{"formula": "monoclinic Mo3S2SeTe3", "sg": "Cm", "case": "substitutional In on the Mo site (next to 1 S, 2 Se and 3 Te), substituted fraction x = 1/15", "xc": "r²SCAN+rVV10", "net spin magnetisation per cell [Bohr magnetons]": 3, "maximum spin magnetic moment on a single atom [Bohr magnetons]": 0.397}
{"formula": "ilmenite-type MgSiO3", "case": "substitutional Cr on the Mg site, substituted fraction x = 1/8", "xc": "GGA-PBEsol", "net spin magnetisation per cell [Bohr magnetons]": 4, "maximum spin magnetic moment on a single atom [Bohr magnetons]": 3.239}
{"formula": "triclinic KB3S5", "sg": "P1", "case": "substitutional As on the S site (site 2 of 5), substituted fraction x = 1/20", "xc": "r²SCAN", "net spin magnetisation per cell [Bohr magnetons]": 1, "maximum spin magnetic moment on a single atom [Bohr magnetons]": 0.360}
{"formula": "trigonal Al2Ir3Mn", "sg": "P-3m1", "case": "substitutional Hg on the Al site, substituted fraction x = 1/12", "xc": "GGA-PBEsol", "remark": "doubtful", "net spin magnetisation per cell [Bohr magnetons]": 23.64}
{"formula": "cubic Ir3Fe", "sg": "Pm-3m", "case": "substitutional Cd on the Fe site, substituted fraction x = 1/8", "xc": "r²SCAN", "remark": "doubtful", "net spin magnetisation per cell [Bohr magnetons]": 25.33}
{"formula": "LaPtSbO6", "sg": "P312", "case": "neutral Sb interstitial, 54-atom cell", "xc": "r²SCAN", "net spin magnetisation per cell [Bohr magnetons]": 1, "maximum spin magnetic moment on a single atom [Bohr magnetons]": 0.222}
{"formula": "trigonal HfTiCrN3", "sg": "P3m1", "case": "neutral Hf vacancy, 24 atoms/cell", "xc": "HSE", "remark": "not the ground state; doubtful", "net spin magnetisation per cell [Bohr magnetons]": 11}
{"formula": "CuAl3As2Se2", "sg": "P-4m2", "case": "S substituting for As, 1 in 8", "xc": "r²SCAN", "remark": "doubtful", "net spin magnetisation per cell [Bohr magnetons]": 0.411, "maximum spin magnetic moment on a single atom [Bohr magnetons]": 0.016}